First-principles data

PBEsol on HSE06 geometries gives Na_Mg–Na_Mg in B1 MgO (charge 0, spin 1, about D2h symmetry, nucleus: Mg with 6 O at 2.07 to 2.20 Å, 4.5 Å from the atom with the most spin, mean of 4 alike) (remark: HSE06, which gave the structure, may spread the hole too far; not a gapped ground state in this method) a CQ(²⁵Mg) of 2.37 MHz and a site spin magnetisation (Voronoi-cell integration) of 0.001 electrons.